First-principles data

When ScGaLu2S6 (P-6m2) is calculated with MACE-MPA-0 (machine-learned potential), the energy of formation is -1.5 eV per atom.
We ran DFT (r2SCAN) on a nanosheet of W2SeTe3 (remark: doubtful) and found that its electron affinity is 3.7 eV.
When Ga3ScCu4O8 (P-3m1) is calculated with SevenNet-l3i5 (machine-learned potential) (remark: without LO-TO splitting), the top optical phonon is 723 cm⁻¹.
We ran PET-OMat-S (machine-learned potential) on NiCrP2 (P-3m1) and found that its elastic constant C44 is 145.6 GPa, its Poisson's ratio (Hill average) is 0.306, its longitudinal speed of sound in a polycrystal is 6.672 km/s, its transverse speed of sound in a polycrystal is 3.526 km/s and its elastic Debye temperature is 504.9 K.